Q: What does vdW-DF-cx give for In4TeSeS2 in Cm?
A: The volume is 30 Å³/atom.